## (10-10) wurtzite MgTe surface, 8.0 Å thick
HSE06@PBE results
VBM depth below vacuum: 6.33 eV

## Mg3La (Fm-3m), (110) surface, 5.3 Å film
DFT (PBEsol) results
density of states N(E) averaged over approximately E_F ± 0.2 eV: 0.848 states/eV per atom

## In4Sb2AsP (No. 111)
DFT (PBE) results
mass density: 5.228 g cm⁻³
mean distance to the closest neighbouring atom: 2.699 angstrom
a: 6.348 angstrom
length of lattice vector c: 6.375 angstrom
mean Sb–neighbor distance (4 nearest neighbors): 2.832 angstrom
mean P–neighbor distance (4 nearest neighbors): 2.643 angstrom

## (11-20) α-Bi surface, 4.6 Å thick
PET-MAD-S 1.6 (machine-learned potential) results
surface formation energy: 0.23 J m-2
experiment: Bi (phase not stated): mean surface energy 0.501 J/m² (509 to 518 K)

## TiSi3O8 (C222)
PW91 results
remark: doubtful
directionally averaged hole effective mass (harmonic mean): 2.761 m0

## Ni2ZnGa, (110) film, about 8 Å thick, with In for the outermost Ga
DFT-LDA results
density of states N(E) averaged over approximately E_F ± 0.2 eV: 0.520 states/eV per atom

## BaPbTiSnO6 (Imm2)
MACE-MPA-0 (machine-learned potential) results
ΔE_f: -2.37 eV/atom

## HfMoN2 (No. 187), O substitutional on N, sublattice concentration 1/18
DFT-LDA results
density of states N(E) averaged over approximately E_F ± 0.4 eV: 0.321 states/eV per atom

## BiS2 (No. 12)
r2SCAN meta-GGA results
ΔE_f: -0.35 eV/atom

## PtCuAl4 (No. 166)
r2SCAN meta-GGA results
density of states N(E) averaged over approximately E_F ± 0.2 eV: 0.331 states/eV per atom

## KCu3O2 (No. 166), neutral native Cu interstitial, 24-atom supercell, referenced to the pure elements
PBE+D4 results
remark: doubtful: it includes the strain energy of another functional's geometry
formation enthalpy: 1.44 eV

## YSc2Al3N6 (No. 10)
PET-MAD-S 1.6 (machine-learned potential) results
ΔE_f: -1.54 eV/atom

## (010) TaNbP2 surface (No. 44), 6.7 Å thick
DFT (PBE) results
computed VBM–CBM gap: 0.00 eV

## SrAl2Si2 (P-3m1), (10-11) surface, 13.0 Å film
DFT (PBEsol) results
remark: doubtful
density of states N(E) averaged over approximately E_F ± 0.2 eV: 0.068 states/eV per atom

## Ta3AlC2 (No. 194), N substitutional on C, x_N = 25%
DFT-LDA results
density of states N(E) averaged over approximately E_F ± 0.4 eV: 0.289 states/eV per atom

## (010) CoAs surface (No. 62), 7.0 Å thick
DFT (PBE) results
surface formation energy: 1.23 J m-2